DFT results

* ReK$_2$I$_2$Br$_4$ (C2/m, No. 12): r2SCAN+rVV10 magnetic moment per atom 0.0 Bohr magnetons per atom
* GaMn$_5$V$_6$ (Immm, No. 71): r2SCAN meta-GGA magnetic moment per atom 0.0 Bohr magnetons per atom
* Zn$_2$AgF$_6$ (C2/m, No. 12): r2SCAN meta-GGA magnetic moment per atom 0.0 Bohr magnetons per atom
* Ra$_2$AmB$_2$O$_6$ (C2/m, No. 12): r2SCAN meta-GGA magnetic moment per atom 0.6 Bohr magnetons per atom
* ThMnPN (P4/nmm): r2SCAN meta-GGA magnetic moment per atom 0.0 Bohr magnetons per atom
* Ru2TaGe (I4/mmm): r2SCAN meta-GGA magnetic moment per atom 0.2 Bohr magnetons per atom
* ordered Na$_{0.5}$Li$_{0.5}$MnF$_3$ (R3, No. 146): r2SCAN+U magnetic moment per atom 0.0 Bohr magnetons per atom
* Ga$_3$RuLa$_4$ (Pmm2, No. 25): r2SCAN meta-GGA magnetic moment per atom 0.1 Bohr magnetons per atom
* Ir$_3$Os$_3$Cr$_2$ (Pm, No. 6): r2SCAN meta-GGA magnetic moment per atom 0.0 Bohr magnetons per atom
* Tl3Np2TiS6 (C2/m): r2SCAN meta-GGA magnetic moment per atom 0.8 Bohr magnetons per atom
* Li3Mn2CrO6 (C2/m): r2SCAN+U magnetic moment per atom 0.0 Bohr magnetons per atom
* Mn$_2$NiTe$_6$ (P$\bar{3}$1m, No. 162): r2SCAN+rVV10 magnetic moment per atom 0.7 Bohr magnetons per atom